Calculated properties

MgZrCoRh (P-42m)
functional: GGA-PBEsol
remark: without LO-TO splitting
highest zone-center phonon: 341 cm-1

orthorhombic AuGe$_4$ (Ccce)
functional: HSE03
calculated band gap: 0.0 eV

orthorhombic IrGe (Pnma), [100]–[001] shear strain: +5.4%
functional: vdW-DF2
density of states within about 0.2 eV of the Fermi level: 0.497 states/eV per atom
energy relative to the unstrained cell: 8.766 meV/atom
shear stress: 2.920 GPa

orthorhombic TeSeO$_4$ (Pmm2)
functional: PBEsol+D3(BJ)
remark: doubtful: it includes the strain energy of another functional's geometry
energy relative to the Pmmn order: 8.114 meV/atom

orthorhombic Pb$_4$SSe$_2$Te (F222), (110) in-plane biaxial strain of +3%, no out-of-plane cell relaxation
functional: HSE
calculated band gap: 0.6 eV

Ti2FePtNi4Pd4 (P1)
functional: PET-OMat-S (machine-learned potential)
volume: 14 Å³/atom

trigonal VHf$_2$S$_2$Se$_4$ (P3m1), in the Hf$_2$TaS$_2$Se$_4$ lattice
functional: rev-vdW-DF2
magnetic moment: 0.1 μB/atom

tetragonal PbIrSr (P4/nmm), under an applied pressure of 4 GPa
functional: BLYP
density of states within about 0.2 eV of the Fermi level: 0.544 states/eV per atom

rhombohedral Sn$_4$PbS$_5$ (R-3m), ε_[0001] = +2.4%, uniaxial
functional: r²SCAN
calculated band gap: 0.0 eV

WO3 (Pm-3m), +1.5% shear strain between [110] and [001]
functional: MS0
energy relative to the unstrained cell: 0.713 meV/atom
shear stress: 1.090 GPa

monoclinic Bi$_3$AgO$_6$ (P2/m)
functional: MACE-MPA-0 (machine-learned potential)
remark: without LO-TO splitting
highest zone-center phonon: 522 cm-1

Si2S3 (R-3), on the lattice of Ge2S3
functional: OFR2
calculated band gap: 0.4 eV

trigonal Cu$_3$ScP$_2$ (P-3m1)
functional: rev-vdW-DF2
density of states within about 0.2 eV of the Fermi level: 0.099 states/eV per atom

A-type Pu$_2$O$_3$, ε_[11-20] = +3.6%, uniaxial
functional: GGA-PBEsol
remark: doubtful
calculated band gap: 0.0 eV

Hf4N3 (C2/m), -1% biaxial strain in the (001) plane
functional: GGA-PBEsol
density of states within about 0.2 eV of the Fermi level: 0.331 states/eV per atom
energy relative to the unstrained cell: 3.515 meV/atom
mean in-plane stress, positive in tension: -4.400 GPa

trigonal Co$_2$CaBa$_3$O$_8$ (P-3m1)
functional: MACE-MPA-0 (machine-learned potential)
remark: not the ground state; without LO-TO splitting
highest zone-center phonon: 745 cm-1